Q: What does PET-OMat-S (machine-learned potential) give for tetragonal V$_3$Al [P4/mmm, No. 123]?
A: The atomic volume is 14.0 Å^3/atom.

Q: What does TM give for Al2B3N5 [Imm2] (-2% biaxial strain in the (001) plane)?
A: The strain energy per atom is 10.74 meV atom⁻¹ and the average in-plane stress (tensile positive) is -11.36 GPa.

Q: What does HSE06 give for TiTa2Mn [P4/mmm]?
A: The atomic volume is 15.9 Å^3/atom.

Task: estimate the PBEsol on HSE06 bands + spin-orbit coupling result for trigonal HfSiC$_2$ [P3m1, No. 156] (uniaxial strain ε = +1% along [0001]).
Answer: electron mobility parallel to the applied stress at room temperature 132.7 cm²/Vs, hole mobility at room temperature averaged over x, y and z 59.34 cm²/Vs, hole mobility along the stress direction at room temperature 35.56 cm²/Vs and mean hole mobility transverse to the applied stress at room temperature 71.23 cm²/Vs